Computed values

HMnOI in #36 by HSE → net magnetic moment μ 0.00 μB per atom
K3OsS4 in #139, lattice fixed to that of Rb3OsS4 by r²SCAN → net magnetic moment μ 0.17 μB per atom
CoRh2Se4 in #12 by HSE → net magnetic moment μ 0.43 μB per atom
BaLi2Ga in #166 by vdW-DF-C09 → θD^el 188.8 K
Na3LiB4C4 in P-6m2 by AM05 (remark: doubtful: it includes the strain energy of another functional's geometry) → ΔEf -0.05 eV per atom
Sr2OTe in #129, external pressure of 2 GPa by GW (G0W0@PBEsol) → calculated lowest direct band-gap energy E_dir 3.060 eV, median energy of optical transitions 6.960 eV
Fe2ZnSn4 in #166 by GGA-PBEsol (remark: not the ground state) → lowest q = 0 optical phonon frequency ν_opt (minus sign if imaginary) 68.42 1/cm
V2Ir5Mn in #38 by r²SCAN (remark: doubtful) → ΔEf -0.51 eV per atom
Sc6Al2O in #225 by PET-OMat-S (machine-learned potential) (remark: without LO-TO splitting) → highest-frequency Γ mode without LO–TO splitting 405 1/cm
V2MoO6 in #162, lattice fixed to that of Ta2MoO6 by HSE → net magnetic moment μ 0.44 μB per atom
Lu2GeSe in #166, lattice fixed to that of Lu2SiSe by r²SCAN → compression modulus 76 GPa
W2Mo2SSe7 in P3m1, +1% biaxial strain in the (0001) plane by r2SCAN+rVV10 → calculated bandgap energy 0.42 eV
SnH2Br2 in #15 by LDA → conduction-band effective mass 0.44 m0
MnPtGa2 in P4/mmm by GGA-PBEsol (remark: not the ground state) → C12 62.84 GPa, C13 134.1 GPa, C33 196.1 GPa, C44 48.26 GPa, maximum local spin moment 2.324 μB, MCA energy (positive for easy-axis anisotropy) 0.213 meV atom⁻¹
ordered Cs1.5Rb0.5KBi in #156 by mBEEF (remark: doubtful: it includes the strain energy of another functional's geometry) → ΔEf -0.41 eV per atom
MnN (manganese mononitride) in #139, under biaxial strain of +1% in the (100) plane by GGA-PBEsol → cell volume per atom 8.6 Å³/atom
Ti3SiC4 in #187 by RPA@r2SCAN → ΔEf 0.27 eV per atom
Cu2HgGeSe3Te in Amm2 by GGA-PBEsol → configurational energy (Cm ordering taken as zero) 6.631 meV atom⁻¹
CaVSe3 in #62 by OFR2 → net magnetic moment μ 0.20 μB per atom
Eu2Pd2Ag in #15 by HSE → cell volume per atom 24.2 Å³/atom
W2NbS4Te2 in P3m1 by LDA → DOS within ~0.2 eV of EF 0.408 states/eV per atom
FeCo3Pt in #11 by mBEEF → DOS within ~0.2 eV of EF 0.689 states/eV per atom, spin polarization ratio near the Fermi energy -54.67 %, maximum local spin moment 3.054 μB
KRhF6 in R-3 by GGA-PBEsol → net magnetic moment μ 0.25 μB per atom
NiPt2Cu4 in #160 by EAM (force field) → lowest q = 0 optical phonon frequency ν_opt (minus sign if imaginary) 37.96 1/cm